crystal	symmetry	theory	volume [Å³ per atom]
barium magnesium silicide (BaMgSi<sub>3</sub>)	I-4m2	hybrid DFT (HSE06)	22.3